First-principles data

α-cristobalite SiO2(101) with 4.9 single silanols per nm², reaction O-Al(iBu)2* + NH3 → O-Al(iBu)(NH2)* + isobutane (co-reactant's ligand exchange; following O-H* + Al(iBu)3 → O-Al(iBu)2* + isobutane; the grafted Al is bonded to one O and one OH of the surface), 1.63 nm² cell
functional: r²SCAN+rVV10
remark: not checked against measurements; includes a rearrangement of the surface
adsorption energy before reaction (negative if bound): -1.17 eV